Relaxed structures from a DFT study of Si on P's site at the In core of the 30° Shockley partial in InP (F-43m)

They can include metastable forms and reference structures, such as a clean host or a free molecule. Learned potentials proposed many of the starting structures, and made any amorphous part.

The defect in the dipole's cell (In288P287Si, net moment 1 μB), relaxed in r2SCAN:
576
Lattice="22.3452 -20.4671 0.9988 21.172 20.4671 -0.9253 0 0 16.707" pbc="T T T"
P 13.006 9.784 -0.405
In 27.548 7.222 -0.252
P 27.512 9.777 -0.254
In 15.436 10.625 -0.275
In 29.907 10.645 -0.34
P 15.466 13.182 -0.254
P 17.896 6.385 -0.225
P 25.143 6.374 -0.19
In 20.313 7.228 -0.188
P 20.283 9.783 -0.206
In 22.696 10.63 -0.201
P 22.697 13.186 -0.164
In 17.884 14.048 -0.175
In 25.102 14.037 -0.198
In 25.216 3.819 -0.129
P 17.956 16.606 -0.086
P 25.128 16.592 -0.116
In 20.378 17.472 -0.06
In 15.86 0.442 0.037
In 22.942 0.414 0.031
P 13.522 -0.48 0.141
In 20.703 -2.985 0.174
In 28.002 -2.987 0.241
In 13.548 -3.035 0.295
P 30.517 -7.246 0.394
P 32.96 -3.779 0.369
In 11.176 -6.566 0.484
In 32.935 -6.346 0.485
P 11.226 -4.05 0.495
P 8.736 -7.281 0.621
In 6.344 -3.006 0.738
In 35.407 -2.945 0.822
P 6.393 -0.442 0.873
In 4.059 0.468 0.992
P 42.958 -0.437 1.095
Si 35.632 -0.428 1.232
In 40.554 0.416 1.159
P 4.407 3.003 1.243
In 6.858 3.832 1.305
P 6.921 6.387 1.421
In 35.96 3.887 1.509
P 9.976 -0.637 1.632
P 35.973 6.443 1.555
In 9.359 7.202 1.619
P 11.893 2.92 1.719
P 33.525 3.176 1.733
In 31.145 7.293 1.705
P 31.13 9.838 1.733
In 11.795 10.665 1.666
In 14.303 3.825 1.847
P 14.245 6.38 1.766
P 28.761 6.393 1.833
P 16.655 9.781 1.825
In 26.309 10.628 1.841
In 28.816 3.836 1.89
P 21.524 6.377 1.907
In 16.671 7.225 1.854
In 23.935 7.224 1.898
P 23.903 9.78 1.885
In 19.073 10.634 1.881
P 19.089 13.192 1.915
P 26.304 13.184 1.875
In 21.503 14.046 1.934
P 19.184 2.974 1.957
P 26.423 2.97 1.965
In 21.596 3.822 1.974
P 21.563 16.604 2.023
In 23.973 17.469 1.998
P 24.176 -0.442 2.117
P 31.259 -0.435 2.073
In 12.245 0.41 2.145
In 19.348 0.426 2.138
In 26.575 0.416 2.083
In 33.518 0.668 2.055
In 21.935 -16.621 2.245
P 16.947 -0.427 2.188
P 19.531 -17.484 2.289
P 22.008 -14.061 2.333
In 24.422 -13.211 2.34
In 21.997 -6.392 2.341
P 21.93 -3.837 2.266
In 17.102 -2.98 2.301
In 24.344 -2.994 2.275
In 17.205 -13.187 2.394
P 24.446 -10.651 2.372
P 17.203 -10.632 2.425
In 19.612 -9.79 2.375
In 26.867 -9.807 2.418
P 19.585 -7.235 2.359
P 26.858 -7.246 2.388
In 14.752 -6.402 2.448
P 14.708 -3.846 2.409
P 29.24 -3.834 2.363
In 31.67 -2.959 2.397
In 29.281 -6.395 2.462
In 9.961 -3.102 2.477
P 31.726 -10.692 2.563
In 12.375 -9.815 2.565
P 12.356 -7.265 2.609
P 34.165 -7.231 2.6
In 7.531 -6.434 2.717
In 36.607 -6.421 2.833
P 7.558 -3.883 2.776
In 7.825 0.43 2.803
P 36.661 -3.876 2.902
In 39.093 -3.007 3.012
P 2.974 -0.438 3.099
P 39.379 -0.459 3.246
In 0.583 0.434 3.156
In 36.98 0.39 3.273
P 8.136 2.929 3.377
P 37.121 2.972 3.571
In 10.593 3.724 3.747
P 10.585 6.306 3.73
In 34.778 7.275 3.658
In 32.342 4.014 3.822
P 32.342 6.536 3.805
In 13.002 7.21 3.837
P 13.007 9.781 3.775
In 29.923 10.662 3.833
In 27.552 7.241 3.923
P 27.523 9.796 3.921
In 15.435 10.625 3.908
P 15.462 13.182 3.934
P 15.528 2.969 3.973
P 30.01 2.991 3.983
In 17.955 3.816 4.031
In 25.214 3.825 4.046
P 17.89 6.371 3.955
P 25.15 6.381 3.984
In 20.308 7.223 3.991
P 20.286 9.78 3.97
In 22.7 10.634 3.976
P 22.714 13.193 4.011
In 17.881 14.041 4.008
In 25.122 14.052 3.978
P 22.814 2.97 4.07
P 17.944 16.598 4.104
P 25.19 16.614 4.058
In 20.363 17.464 4.122
P 27.714 -0.454 4.218
P 20.582 -0.439 4.212
In 15.662 0.425 4.239
In 22.975 0.419 4.196
In 30.081 0.425 4.158
P 23.132 -17.474 4.332
In 25.551 -16.613 4.339
In 20.721 -2.99 4.349
In 18.334 -16.618 4.389
P 25.629 -14.056 4.433
In 20.802 -13.204 4.426
P 23.209 -7.242 4.438
P 18.319 -3.839 4.382
P 25.565 -3.846 4.383
In 27.986 -2.999 4.425
P 13.222 -0.435 4.371
P 18.395 -14.055 4.469
In 28.054 -13.21 4.501
P 20.815 -10.644 4.462
P 28.091 -10.648 4.518
In 16.002 -9.796 4.524
In 23.229 -9.799 4.457
P 15.975 -7.244 4.519
In 18.378 -6.393 4.45
In 25.628 -6.403 4.465
P 32.989 -3.74 4.546
In 13.475 -2.986 4.476
P 13.601 -10.649 4.621
In 30.519 -9.799 4.63
P 30.533 -7.226 4.57
In 11.113 -6.357 4.671
In 32.956 -6.326 4.657
P 11.057 -3.765 4.689
P 8.731 -7.253 4.797
In 6.432 -2.998 4.906
In 35.46 -2.98 4.981
P 6.74 -0.439 4.996
In 4.294 0.428 5.133
P 42.891 -0.445 5.292
In 33.555 0.665 5.255
P 35.803 -0.455 5.414
In 40.501 0.429 5.362
P 4.447 2.982 5.409
In 6.884 3.817 5.462
P 6.934 6.379 5.584
In 35.973 3.909 5.658
P 35.974 6.454 5.738
In 9.366 7.206 5.787
In 11.798 10.673 5.84
P 11.843 2.886 5.927
P 33.566 3.128 5.854
P 14.232 6.357 5.948
In 31.133 7.311 5.911
P 31.125 9.851 5.917
In 14.275 3.794 6.036
P 28.751 6.403 6.011
In 16.66 7.211 6.031
P 16.654 9.769 6.002
In 26.308 10.623 6.019
P 19.192 2.973 6.132
P 26.408 2.971 6.144
In 28.795 3.848 6.055
P 21.527 6.375 6.083
In 23.937 7.222 6.073
P 23.902 9.777 6.061
In 19.073 10.625 6.057
P 19.096 13.183 6.089
P 26.297 13.176 6.059
In 21.509 14.044 6.106
P 31.435 -0.397 6.204
In 21.603 3.821 6.151
P 21.575 16.602 6.189
In 23.983 17.477 6.156
P 16.97 -0.437 6.285
P 24.14 -0.448 6.313
In 19.364 0.424 6.274
In 26.525 0.417 6.293
In 21.927 -16.615 6.426
P 19.52 -17.479 6.47
P 22.002 -14.056 6.51
In 24.415 -13.199 6.518
P 24.447 -10.641 6.548
P 19.581 -7.236 6.544
In 21.993 -6.395 6.523
P 14.709 -3.855 6.536
P 21.925 -3.84 6.453
P 29.257 -3.818 6.537
In 17.102 -2.989 6.457
In 24.337 -2.998 6.458
In 17.209 -13.186 6.57
P 17.202 -10.632 6.61
In 19.612 -9.792 6.556
In 26.869 -9.799 6.598
P 26.866 -7.237 6.564
In 14.758 -6.41 6.605
In 29.291 -6.384 6.639
In 31.685 -2.934 6.577
In 12.105 0.403 6.566
P 31.731 -10.687 6.737
In 12.375 -9.82 6.701
P 12.359 -7.272 6.698
P 34.163 -7.22 6.778
In 7.525 -6.449 6.907
In 9.926 -3.1 6.917
In 36.598 -6.396 7.008
P 7.527 -3.903 6.998
P 36.643 -3.835 7.105
In 39.085 -2.992 7.194
P 3.012 -0.428 7.188
In 7.683 0.448 7.229
In 0.617 0.436 7.273
P 39.278 -0.434 7.434
In 36.879 0.463 7.564
P 8.093 2.966 7.579
P 9.934 -0.628 7.743
P 37.092 3.014 7.75
In 34.761 7.288 7.84
In 10.562 3.745 7.943
P 10.577 6.323 7.908
P 13.008 9.789 7.949
In 32.357 3.905 7.969
P 32.352 6.459 7.963
In 12.999 7.217 8.012
In 29.905 10.647 8.019
P 15.557 2.974 8.146
P 29.993 3.003 8.141
P 17.898 6.382 8.13
In 27.544 7.225 8.111
P 20.286 9.781 8.149
P 27.511 9.779 8.103
In 15.436 10.633 8.076
P 15.467 13.194 8.097
In 17.971 3.832 8.203
In 25.214 3.82 8.233
P 25.141 6.375 8.166
In 20.315 7.227 8.167
In 22.698 10.629 8.154
P 22.7 13.184 8.191
In 17.891 14.045 8.177
In 25.104 14.036 8.157
P 25.13 16.591 8.238
In 30.164 0.458 8.254
P 22.81 2.966 8.254
P 17.963 16.603 8.265
In 20.386 17.471 8.291
P 20.534 -0.434 8.4
P 27.777 -0.438 8.359
In 15.861 0.441 8.391
In 22.938 0.413 8.39
P 23.143 -17.475 8.498
In 25.563 -16.614 8.497
In 20.702 -2.986 8.527
P 13.524 -0.48 8.496
In 18.33 -16.619 8.572
P 18.391 -14.058 8.649
P 25.633 -14.057 8.598
In 20.799 -13.206 8.606
P 20.818 -10.647 8.639
In 23.232 -9.799 8.636
P 23.215 -7.242 8.614
In 18.363 -6.389 8.629
In 25.634 -6.398 8.641
P 18.294 -3.833 8.562
P 25.576 -3.84 8.558
In 13.549 -3.035 8.649
In 27.996 -2.985 8.598
In 28.061 -13.222 8.668
P 28.093 -10.657 8.692
In 15.985 -9.792 8.703
P 15.954 -7.236 8.7
P 30.53 -7.231 8.748
P 32.976 -3.746 8.729
P 13.573 -10.623 8.799
In 30.519 -9.804 8.806
In 11.175 -6.565 8.838
In 32.951 -6.327 8.839
P 11.226 -4.05 8.848
P 8.736 -7.279 8.976
In 6.346 -3.006 9.092
In 35.421 -2.927 9.188
P 6.398 -0.443 9.226
In 4.065 0.47 9.345
P 42.952 -0.437 9.439
In 40.552 0.424 9.496
P 35.604 -0.392 9.601
P 4.411 3.004 9.597
In 6.861 3.834 9.658
P 6.923 6.39 9.775
In 35.928 3.893 9.866
P 35.968 6.444 9.908
P 9.978 -0.637 9.987
P 33.524 3.127 10.05
In 9.361 7.205 9.972
In 11.797 10.671 10.02
P 11.894 2.921 10.072
P 14.246 6.381 10.118
In 31.146 7.285 10.063
P 31.13 9.832 10.087
In 14.304 3.825 10.2
P 28.762 6.386 10.189
In 16.671 7.226 10.205
P 16.656 9.782 10.173
P 23.903 9.78 10.241
In 19.074 10.635 10.234
In 26.31 10.629 10.198
P 26.304 13.184 10.231
P 19.185 2.973 10.313
P 26.429 2.968 10.322
In 21.597 3.822 10.332
In 28.827 3.827 10.261
P 21.525 6.376 10.263
In 23.936 7.224 10.255
P 19.091 13.192 10.269
In 21.504 14.046 10.287
P 31.266 -0.457 10.358
In 26.577 0.414 10.445
P 21.564 16.604 10.377
In 23.974 17.469 10.351
P 16.948 -0.428 10.543
P 24.177 -0.443 10.474
In 12.246 0.41 10.498
In 19.349 0.425 10.495
P 19.528 -17.483 10.641
In 21.935 -16.62 10.596
P 21.928 -3.838 10.62
In 24.342 -2.995 10.629
P 22.005 -14.061 10.685
In 17.201 -13.191 10.748
In 24.42 -13.212 10.693
P 24.445 -10.652 10.725
In 19.61 -9.793 10.728
P 19.583 -7.237 10.712
P 26.856 -7.25 10.741
In 21.995 -6.393 10.694
P 29.233 -3.842 10.716
In 17.102 -2.981 10.655
In 33.511 0.659 10.693
P 17.201 -10.636 10.778
In 26.866 -9.809 10.772
In 14.752 -6.403 10.802
In 29.279 -6.4 10.817
P 14.708 -3.846 10.763
In 9.962 -3.102 10.832
In 31.655 -2.96 10.758
P 31.729 -10.687 10.917
In 12.373 -9.814 10.919
P 12.355 -7.265 10.963
P 34.165 -7.221 10.955
In 7.531 -6.434 11.073
P 7.559 -3.883 11.131
In 36.601 -6.4 11.175
In 7.826 0.43 11.157
P 36.659 -3.842 11.257
In 39.105 -3.007 11.362
P 2.974 -0.438 11.448
In 0.583 0.435 11.501
P 39.374 -0.457 11.572
In 36.983 0.374 11.66
P 8.136 2.929 11.731
P 37.1 2.961 11.912
In 34.773 7.278 12.013
In 10.593 3.724 12.1
P 10.585 6.307 12.082
P 13.007 9.782 12.126
In 32.386 3.982 12.175
P 32.347 6.512 12.153
In 13.002 7.21 12.189
In 29.925 10.658 12.187
P 15.527 2.969 12.326
P 30.041 2.964 12.333
P 17.889 6.372 12.307
P 25.153 6.378 12.34
In 20.307 7.224 12.345
In 27.557 7.237 12.279
P 20.285 9.782 12.324
P 27.524 9.792 12.276
In 15.434 10.629 12.251
In 22.698 10.635 12.331
P 15.459 13.187 12.27
In 25.121 14.053 12.333
P 22.819 2.97 12.426
In 17.954 3.817 12.385
In 25.221 3.822 12.404
P 22.712 13.195 12.366
In 17.878 14.045 12.36
P 25.188 16.615 12.413
In 30.135 0.384 12.496
P 17.938 16.602 12.461
In 20.358 17.464 12.474
P 27.742 -0.454 12.568
P 20.587 -0.438 12.568
In 15.661 0.425 12.593
In 22.982 0.418 12.555
P 23.132 -17.474 12.682
In 18.319 -16.628 12.741
In 25.551 -16.613 12.691
P 18.319 -3.839 12.736
P 25.563 -3.848 12.736
In 20.722 -2.99 12.704
P 13.222 -0.435 12.724
P 18.389 -14.063 12.822
P 25.629 -14.056 12.785
In 20.797 -13.209 12.78
P 20.812 -10.648 12.815
In 23.227 -9.801 12.81
P 23.207 -7.244 12.79
In 18.379 -6.393 12.803
In 25.627 -6.404 12.818
In 13.476 -2.986 12.83
In 27.983 -2.999 12.779
In 28.054 -13.21 12.854
P 28.092 -10.648 12.871
In 16.002 -9.796 12.878
P 15.975 -7.244 12.872
P 30.534 -7.226 12.924
P 32.993 -3.732 12.901
P 13.601 -10.648 12.973
In 30.52 -9.799 12.985
In 11.113 -6.357 13.025
In 32.956 -6.316 13.016
P 11.057 -3.766 13.043
P 8.732 -7.256 13.151
In 6.431 -2.998 13.261
P 6.736 -0.438 13.349
In 35.469 -2.971 13.365
In 4.289 0.427 13.486
In 33.617 0.641 13.504
P 42.89 -0.444 13.632
In 40.501 0.428 13.71
P 35.873 -0.473 13.789
P 4.444 2.981 13.762
In 6.882 3.815 13.815
P 6.932 6.376 13.937
In 35.963 3.909 14.02
P 35.977 6.457 14.086
In 9.364 7.202 14.14
P 33.579 3.099 14.23
In 11.794 10.667 14.193
P 11.841 2.886 14.28
P 14.231 6.357 14.301
In 31.142 7.299 14.258
P 16.65 9.773 14.349
P 31.128 9.842 14.268
In 14.274 3.794 14.389
In 28.821 3.83 14.398
P 21.527 6.376 14.436
P 28.76 6.39 14.362
In 16.658 7.214 14.382
In 23.937 7.222 14.425
P 23.901 9.777 14.415
In 19.069 10.629 14.41
In 26.308 10.623 14.371
P 19.091 13.187 14.442
P 26.297 13.177 14.412
P 19.192 2.974 14.485
P 26.425 2.969 14.497
In 21.602 3.822 14.503
In 21.504 14.046 14.459
P 21.569 16.604 14.543
In 23.978 17.478 14.509
P 16.97 -0.437 14.638
P 31.49 -0.389 14.571
In 19.364 0.425 14.627
In 26.553 0.414 14.643
P 24.16 -0.445 14.668
P 19.518 -17.477 14.818
In 21.924 -16.615 14.775
P 21.928 -3.838 14.806
In 17.102 -2.988 14.811
In 24.341 -2.996 14.811
P 22.002 -14.056 14.863
In 17.21 -13.185 14.924
In 24.415 -13.2 14.871
P 24.446 -10.642 14.901
In 19.613 -9.79 14.909
P 19.583 -7.234 14.897
P 26.865 -7.239 14.917
In 21.995 -6.393 14.876
P 14.71 -3.855 14.889
P 29.258 -3.821 14.886
In 31.686 -2.925 14.935
In 12.103 0.402 14.919
P 17.204 -10.63 14.963
In 26.868 -9.8 14.95
In 14.758 -6.41 14.959
In 29.29 -6.384 14.992
P 31.727 -10.692 15.09
In 12.375 -9.821 15.055
P 12.359 -7.273 15.052
P 34.159 -7.229 15.131
In 7.525 -6.45 15.259
In 9.925 -3.101 15.271
In 36.599 -6.42 15.358
P 7.526 -3.903 15.351
P 36.644 -3.878 15.462
P 3.004 -0.427 15.54
In 39.068 -2.984 15.553
In 0.605 0.435 15.626
In 7.68 0.447 15.583
P 39.315 -0.431 15.787
In 36.918 0.473 15.933
P 8.09 2.965 15.933
P 9.932 -0.628 16.096
P 37.121 3.036 16.09
In 34.768 7.287 16.191
In 10.56 3.743 16.296
In 32.375 3.911 16.317
P 10.575 6.32 16.262
P 32.357 6.464 16.32
In 12.997 7.214 16.366
P 15.556 2.974 16.499
P 30.01 3.002 16.5
In 30.197 0.455 16.604
P 22.811 2.967 16.604
In 17.969 3.835 16.555
P 27.803 -0.437 16.72
P 23.137 -17.476 16.849
In 25.558 -16.617 16.85
P 20.537 -0.433 16.752
In 18.344 -16.602 16.925
P 18.296 -3.831 16.915
P 25.58 -3.837 16.911
P 25.63 -14.06 16.951
P 18.402 -14.043 17.002
In 20.808 -13.197 16.961
In 28.057 -13.228 17.021
P 28.086 -10.664 17.045
P 20.823 -10.639 16.992
In 23.236 -9.795 16.99
P 23.218 -7.238 16.967
In 18.364 -6.388 16.982
In 25.637 -6.395 16.994
In 15.987 -9.791 17.056
P 15.956 -7.234 17.054
P 13.576 -10.623 17.152
In 30.512 -9.815 17.16
